Computed values

| Crystal | Space group | System | Functional | Remark | Local magnetic moment of the Co defect atom, positive when parallel to the cell's total moment [μB] |
|---|---|---|---|---|---|
| Al$_3$Nb | I4/mmm, #139 | Co$_\text{Al}$ center, the 4d Al site, D022 structure | DFT (PBEsol) | - | 0.84 |
| Ru | P6$_3$/mmc, #194 | Co$_\text{Ru}$ center | DFT (PBEsol) | it's magnetic in only some functionals | 0.00 |
| Al$_3$Zr | I4/mmm, #139 | Co$_\text{Al}$ center, the 4e Al site, D023 structure | DFT (PBEsol) | - | 1.15 |
| RuAl | Pm$\bar{3}$m, #221 | Co$_\text{Al}$ center | DFT (PBEsol) | it's magnetic in only some functionals | 1.29 |
| RhAl | Pm$\bar{3}$m, #221 | Co$_\text{Rh}$ center | DFT (PBEsol) | it's magnetic in only some functionals | 0.00 |
| CoSi | P213 | Co on Si's site | DFT (PBEsol) | - | 1.59 |
| ZrSi$_2$ | Cmcm, #63 | Co$_\text{Si}$ center, the 4c Si site whose nearest neighbor is Si at 2.39 Å | DFT (PBEsol) | it's magnetic in only some functionals | 0.00 |
| NbSi$_2$ | P6$_2$22, #180 | Co$_\text{Si}$ center | DFT (PBEsol) | - | 0.78 |
| TaSi$_2$ | P6$_2$22, #180 | Co$_\text{Si}$ center | RPBE | it's magnetic in only some functionals | 0.76 |